ZnO (P3m1), [11-20] axis strained by +2.4%, remaining dimensions unchanged by HSE06 hybrid DFT -> R at 589 nm 12.19 %, optical constant n at 589 nm 2.073, Im(ñ) at 589 nm 0.000, optical constant n at 193 nm 1.892, Im(ñ) at 193 nm 0.350; vs lab value: unstrained ZnO (zincite, P63mc): refractive index 2.013 (at 589 nm)
YFe2Sn2 (I4/mmm) by DFT (PBEsol) -> atomic volume 20 Å³/atom
Zr3HfSe2Te6 (P2/m), +1.2% (010) biaxial strain by v2-sregTM -> average DOS within approximately ±0.4 eV of the Fermi level 0.245 states/eV per atom
Na5AuCl4 (C2/m) by PET-OMAD-S+D3(BJ) (machine-learned potential) -> atomic volume 22 Å³/atom